{"compound": "MgCsBr3", "space_group": "P63/mmc", "method": "DFT-PBE", "heat of formation [eV/atom]": -1.76}
{"compound": "Cs3HF2", "space_group": "Immm", "method": "DFT-PBEsol", "heat of formation [eV/atom]": -1.85}